First-principles data

Q: What does HSE06 give for a Ta–Ca defect pair (Ta_Hf–Ca_Hf) in m-hafnium oxide (charge 0, spin 1/2, about C1 symmetry, nucleus: Hf with 7 O at 2.04 to 2.26 Å, 3.98 Å from the atom with the most spin) (remark: this charge is never the stable one; the isotropic part lacks core polarization)?
A: The ¹⁷⁷Hf A-tensor eigenvalue of smallest magnitude is 4.29 MHz, the ¹⁷⁷Hf principal hyperfine coupling constant (middle by magnitude) is 4.37 MHz and the largest-magnitude principal value of the ¹⁷⁷Hf hyperfine tensor is 13.8 MHz.